Calculated properties

[r2SCAN+rVV10] vanadia (space group C2/m): effective mass of holes at 14° to the ab-plane normal = 0.96 m₀, valence-band hole effective mass at an angle of 14° to a = 7.6 m₀, hole effective mass along the b axis = 34 m₀
[r²SCAN] CsInO2 (space group I-42d): effective mass of holes in the a–b plane = 5.9 m₀, hole effective mass along the c axis = 2.5 m₀
[r²SCAN] Sr2Pb2HoCu3O8 (space group P4/mmm): effective mass of holes in the a–b plane = 0.39 m₀
[r2SCAN+rVV10] CoN2F2 (space group P-3m1): effective mass of holes in the a–b plane = 20 m₀
[r2SCAN+rVV10] C8H13N2O5P (space group Pc): valence-band hole effective mass at an angle of 8° to a = 2.7 m₀, effective mass of holes at 8° to the ab-plane normal = 12 m₀, hole effective mass along the b axis = 22 m₀
[r2SCAN+rVV10] Cs2TiBr4Cl2 (space group C2/m): hole effective mass along the b axis = 0.98 m₀, hole effective mass along the c axis = 4.4 m₀
[r²SCAN] Ca5NbN5 (space group Cm): effective mass of holes at 8° to the bc-plane normal = 2.6 m₀, hole effective mass along the b axis = 5.5 m₀, hole band mass in a direction inclined at 8° to [001] = 7.8 m₀
[r2SCAN+rVV10] KNaCdSnS4 (space group I-4): effective mass of holes in the a–b plane = 2.3 m₀, hole effective mass along the c axis = 0.70 m₀
[r2SCAN+rVV10] C6H16N6NiS2 (space group P-1): hole mass m_h at 2° off the b-axis = 3.7 m₀, hole effective mass along a direction 16° from [10−1] = 48 m₀
[r²SCAN] CsCuF6 (space group R-3m): effective mass of holes in the a–b plane = 8.9 m₀, hole effective mass along the c axis = 5.1 m₀
[r²SCAN] Au2Ga2SeS3 (space group C2): hole effective mass along the b axis = 0.86 m₀, effective mass of holes at 2° to the bc-plane normal = 1.1 m₀, hole band mass in a direction inclined at 2° to [001] = 4.8 m₀
[r2SCAN+rVV10] Rb3BAsP (space group Cc): effective mass of holes at 14° to the bc-plane normal = 1.9 m₀, hole band mass in a direction inclined at 14° to [001] = 2.5 m₀, hole effective mass along the b axis = 3.5 m₀
[r2SCAN+rVV10] Tl2CaThTe4 (space group P2/m): effective mass of holes at 5° to the ab-plane normal = 0.23 m₀, hole effective mass along the b axis = 0.42 m₀, valence-band hole effective mass at an angle of 5° to a = 0.43 m₀
[r²SCAN] AgScS2 (space group P3m1): effective mass of holes in the a–b plane = 0.59 m₀, hole effective mass along the c axis = 0.79 m₀
[r²SCAN] TlHPO3 (space group P21/c): effective mass of holes at 13° to the bc-plane normal = 1.3 m₀, hole band mass in a direction inclined at 13° to [001] = 1.7 m₀, hole effective mass along the b axis = 4.3 m₀
[r²SCAN] LiAc4CuO8 (space group Cmmm): m_h* along a = 1.5 m₀, hole effective mass along the c axis = 1.9 m₀, hole effective mass along the b axis = 2.8 m₀